thermal ALD of rhodium films on the (211) surface of rhodium from successive pulses of (η5-C5H5)Rh(CO)2, O₂ and H₂ (doses: 10 Pa for 2 s then 100 Pa for 10 s then 100 Pa for 10 s, with 5 s purges) was studied in a mean-field microkinetic model on RPBE//rev-vdW-DF2 (worse than guessing on published processes) (remark: this model missed its lab check; every site acts as a step edge in the model; the precursor already loosens a ligand as it lands; the model has no sink for the precursor's carbon, so any that stays limits growth; saturation is unsure, as dense layers rebuild the surface; self-limited growth), where its net Rh loading per cycle at T = 200 °C equals 3.6 atoms/nm² and its net Rh loading per cycle at T = 300 °C equals 3.5 atoms/nm².